{"compound": "orthorhombic yttrium zinc nickel germanide YZnNiGe2", "space_group": "No. 22", "method": "r2SCAN+rVV10", "average DOS within approximately ±0.4 eV of the Fermi level [states/eV per atom]": 0.228}
{"compound": "Co2AlSi", "space_group": "Fm-3m", "system": "-0.8% biaxial strain in the (110) plane", "method": "HISS", "magnetic moment per atom [Bohr magnetons per atom]": 0.4}
{"compound": "monoclinic Cu-Ag compound Cu2Ag5", "space_group": "No. 12", "method": "DFT-HSE06", "average DOS within approximately ±0.2 eV of the Fermi level [states/eV per atom]": 0.223}
{"compound": "monoclinic yttrium gallium silicide Y4GaSi3", "space_group": "No. 8", "method": "r2SCAN+rVV10", "remark": "doubtful: it includes the strain energy of another functional's geometry", "formation energy from the elements [eV atom⁻¹]": -0.9}
{"compound": "hexagonal zirconium ruthenium phosphide ZrRu6P4", "space_group": "No. 187", "method": "AM05", "average DOS within approximately ±0.4 eV of the Fermi level [states/eV per atom]": 0.376}
{"compound": "monoclinic BiSbSe2Te", "space_group": "No. 11", "system": "3 GPa", "method": "HSE06+D3(BJ)", "average volume per atom [Å³/atom]": 26}
{"compound": "Zr2GaS4", "space_group": "P2/m", "method": "DFT-r2SCAN", "formation energy from the elements [eV atom⁻¹]": -1.5}
{"compound": "hexagonal O2SSbZr4", "space_group": "No. 187", "method": "DFT-r2SCAN", "average DOS within approximately ±0.2 eV of the Fermi level [states/eV per atom]": 0.483}
{"compound": "trigonal scandium indium aluminum nitride ScInAlN3", "space_group": "No. 156", "method": "DFT-r2SCAN", "cell parameter a [Å]": 3.129, "cell parameter along the c axis [Å]": 7.645, "mass per unit volume [g/cm^3]": 5.860, "mean distance to the closest neighbouring atom [Å]": 2.178, "minimum distance from Al to its nearest neighbors [Å]": 2.112, "distance from aluminum to the furthest atom in its first coordination sphere [Å]": 2.131}
{"compound": "trigonal hafnium titanium telluride HfTi2Te6", "space_group": "No. 162", "system": "-3% biaxial strain parallel to (0001)", "method": "rVV10", "remark": "without LO-TO splitting", "highest phonon wavenumber at q = 0 (without LO–TO splitting) [cm⁻¹]": 238}
{"compound": "tetragonal Ba-Ca-La-Cu compound BaCa2LaCu", "space_group": "No. 123", "method": "DFT-r2SCAN", "ρ_0λ along c [10⁻¹⁶ Ω m²]": 18.18}
{"compound": "trigonal ordered CuGa0.5Al0.5O2", "space_group": "No. 164", "method": "DFT-PBEsol", "directionally averaged long-wavelength refractive index": 2.406, "extraordinary minus ordinary refractive index": -0.320}
{"compound": "monoclinic ordered CuAlSe0.5S0.5Te", "space_group": "No. 5", "method": "MACE-MPA-0+D3(BJ) (machine-learned potential)", "frequency of the lowest Γ-point optical mode (negative values denote imaginary frequencies) [cm⁻¹]": 46.38}
{"compound": "Mg2CdZnSe4", "space_group": "Cm", "method": "GW (G0W0 from HSE06)", "calculated E_gap [eV]": 3.2}
{"compound": "orthorhombic As3SSc4", "space_group": "No. 65", "system": "+2% biaxial strain in (001), no Poisson relaxation", "method": "HISS", "calculated E_gap [eV]": 0.0}
{"compound": "cubic Nb-Ti-Mo compound Nb2TiMo", "space_group": "No. 216", "method": "DFT-r2SCAN", "calculated E_gap [eV]": 0.0}
{"compound": "rhombohedral LiH3N3C3O3Cl", "space_group": "No. 160", "method": "DFT-PBEsol", "static dielectric constant": 4}
{"compound": "monoclinic N2O2S3", "space_group": "No. 15", "system": "4 GPa", "method": "rVV10", "remark": "without LO-TO splitting", "highest phonon wavenumber at q = 0 (without LO–TO splitting) [cm⁻¹]": 1120}
{"compound": "trigonal barium strontium tantalum selenide Ba3SrTa2Se9", "space_group": "No. 164", "method": "MACE-MPA-0 (machine-learned potential)", "frequency of the lowest Γ-point optical mode (negative values denote imaginary frequencies) [cm⁻¹]": -53.25}
{"compound": "LiIrTe2", "space_group": "P63/mmc", "method": "PBEsol+SOC", "remark": "doubtful: it includes the strain energy of another functional's geometry", "formation energy from the elements [eV atom⁻¹]": -0.3}
{"compound": "hexagonal In-Cu compound InCu3", "space_group": "No. 187", "method": "mBEEF", "average band velocity magnitude at E_F [10⁵ m/s]": 9.298}
{"compound": "orthorhombic CSi6Sn", "space_group": "No. 25", "method": "DFT-r2SCAN", "mean nearest-neighbour (NN) distance of carbon for a coordination number of 4 [Å]": 2.025}
{"compound": "tetragonal ordered NaGa0.5Al0.5O2", "space_group": "No. 82", "method": "PET-MAD-S 1.6 (machine-learned potential)", "bulk elastic modulus [GPa]": 79}
{"compound": "tetragonal hafnium zirconium lead oxide HfZr2PbO8", "space_group": "No. 121", "method": "DFT-r2SCAN", "electron band mass [m0]": 0.77}